First-principles data

## bilayer of GaSe-type Ga2SSe (S-Ga-Ga-Se from the bottom) on HfS2 with its upper layer shifted 1/6 of the cell's long diagonal from AbC CaaC stacking, sites lettered from the bottom, anions in capitals, strained to a common lattice, AbC AbbA is at 1/3
r2SCAN+rVV10 results
remark: not checked against measurements
energy relative to AbC AbbA stacking: 45.12 meV per unit cell
vertical separation between the closest atomic planes of neighboring layers: 3.443 angstrom
potential step (top vacuum minus bottom vacuum): 282.9 mV

## bilayer of GaSe-type GaInSe2 (Se-Ga-In-Se from the bottom) on SnSe2 with its upper layer shifted 1/6 of the cell's long diagonal from AbC CaaC stacking, sites lettered from the bottom, anions in capitals, strained to a common lattice, AbC AbbA is at 1/3
r2SCAN+rVV10 results
remark: not checked against measurements
energy relative to AbC AbbA stacking: 52.51 meV per unit cell
vertical separation between the closest atomic planes of neighboring layers: 3.606 angstrom
potential step (top vacuum minus bottom vacuum): -229.2 mV